Computed values

HSE06 predicts that YCuPdIn in F-43m has a computed band gap of 0.00 eV. HSE06 gives MgCu5 in Cmmm a computed band gap of 0.00 eV. HSE06 gives Nb3N5 in Cmcm a computed band gap of 1.74 eV. SCAN+rVV10 gives 2H-SnS2 in P-3m1, No. 164 (+3.6% shear strain between [0001] and [11-20]) a computed band gap of 1.70 eV. Measurements on SnS2 (P-3m1) find a band gap of 2.21 eV (single crystal, grown by chemical vapor transport). LDA predicts that Ti2Pd2NiCuZn2 in P-4m2 has a computed band gap of 0.00 eV. HSE06 gives Ti2MoAlN2 in Imm2, No. 44 (at 8 GPa) a computed band gap of 0.00 eV. GGA-PBEsol gives LaScPS in R3m (on the lattice of LaYPS) a computed band gap of 0.00 eV. PBEsol0 gives Ba4RhAsBrCl in P2/m (-1% uniaxial strain along [010]) a computed band gap of 1.86 eV. mBEEF gives SiTe2 in Fd-3m, No. 227 a computed band gap of 0.00 eV. LDA gives LaTi2Zn in P4/mmm, No. 123 a computed band gap of 0.00 eV. HSE06 predicts that Co2N in Pnnm, No. 58 (+5.4% shear strain between [010] and [100]) has a computed band gap of 0.00 eV. HISS predicts that TiWPtAl3 in Amm2, No. 38 (-3% uniaxial strain along [010], other dimensions held) has a computed band gap of 0.00 eV. HSE12s gives In7Sb2 in P-31m a computed band gap of 0.00 eV. DD-r²SCANH predicts that BeZnTe2 in P-4m2, No. 115 has a computed band gap of 2.79 eV. HSE06 gives Na2TlPSe4 in I-42m, No. 121 a computed band gap of 2.83 eV. GGA-PBEsol gives Li2Ga2Se3Te in C2, No. 5 (+1% biaxial strain in the (010) plane) a computed band gap of 1.93 eV. LDA predicts that La2ScSbTe6 in Cm, No. 8 has a computed band gap of 0.64 eV. GGA-PBEsol gives CuZnAs in P63mc, No. 186 a computed band gap of 0.00 eV. HSE06 predicts that Cd4ZnGa in P4/mmm has a computed band gap of 0.00 eV. HSE06 predicts that WRhCu4 in F-43m, No. 216 has a computed band gap of 0.00 eV. LDA predicts that TiNi2 in Cmcm (+2% uniaxial strain along [010]) has a computed band gap of 0.00 eV. DD-r²SCANH predicts that B3 AlAs (-0.5% biaxial strain in the (111) plane) has a computed band gap of 2.26 eV. When unstrained AlAs (zincblende, F-43m) is measured, the band gap is 2.15 eV (298 K). r²SCAN50 predicts that Cd3BAsO3 in P63/mmc has a computed band gap of 1.77 eV. GW (G0W0@r²SCAN) gives In2GaPAs2 in Imm2, No. 44 a computed band gap of 0.85 eV.